Computed values

- Ni8Pt2Fe(100) surface (space group No. 12), d_slab = 12.3 Å: HSE06 calculated band gap 0.00 eV
- LiCa4Sc3 (space group Cmmm): r²SCAN-L (remark: doubtful: it includes the strain energy of another functional's geometry) formation energy 0.25 eV/atom
- ScSb(11-20) surface (space group No. 194), d_slab = 4.1 Å: HSE06 calculated smallest direct gap 1.402 eV
- K2NiF4-type Ca2SiO4(100) surface (space group No. 139), d_slab = 3.6 Å: PBEsol calculated smallest direct gap 3.661 eV
- Al2InNAs2(11-20) surface (space group No. 156), d_slab = 3.9 Å: HSE06 electron affinity 3.35 eV
- Sr6Te3S2Se (space group No. 5): MACE-MPA-0 (machine-learned potential) volume 33.4 Å³/atom
- In2Mg3Ca3 (space group No. 189): r2SCAN formation energy -0.26 eV/atom
- CuYMgP2(11-20) surface (space group No. 156), d_slab = 16.0 Å: rVV10 ionization energy 4.09 eV